{"formula": "SiH3OC(CH3)(CHC(CH3)(O))(a) → acac(a) + SiH3(a) on CoSi (100) with Co/Si termination", "case": "acac: acetylacetonate", "xc": "harmonic transition-state theory on r²SCAN+rVV10//rev-vdW-DF2", "remark": "the same calculation in rev-vdW-DF2 missed its lab check on barriers; it probably has a faster way to split; the slab's lower magnetic state isn't used", "log10 of the backward rate constant in s⁻¹ (300 °C, per site at unit coverages)": 2.6, "log10 of the reaction probability per collision from the gas (300 °C)": 0.0}